Calculated properties

At the vdW-DF-cx level, Ba2LuTaO6 [Fm-3m] shows a volume of 14.6 Å³ per atom.
At the DFT-r2SCAN level, monoclinic CsBeBrCl2 [Cc] shows a highest zone-centre vibration of the computed cell of 600.6 cm⁻¹ and an energy of mixing from CsBeCl3 and CsBeBr3 in the Cmc21 structure of 1.416 meV/atom.
According to r²SCAN+rVV10, AuRh [P-6m2] (on the lattice of IrRh) has a net magnetic moment of 0.40 μB per atom.
At the DFT-HSE06 level, stannite Cu2ZnSiTe4 [I-42m] (at 1.5 GPa) shows a change in volume of -2.617 %.